DFT results

| compound | symmetry | functional | avg. Bader charge (Rb) [e] | avg. Bader charge (Pt) [e] | avg. Bader charge (Cl) [e] |
|---|---|---|---|---|---|
| Rb2PtCl4 | P4/mmm | r²SCAN+rVV10 | 0.86 | 0.56 | -0.57 |